DFT results

Task: estimate the optB86b-vdW result for a parallel bilayer of WSi2N4 in AbBcBbA AbBcBbA stacking (layers pressed together at 1 GPa, registry given from bottom to top, anions as capital letters) (remark: not checked against measurements).
Answer: energy (enthalpy) relative to AbBcBbA BcCaCcB stacking 80.10 meV per unit cell and interlayer spacing between the facing atomic planes 3.345 Å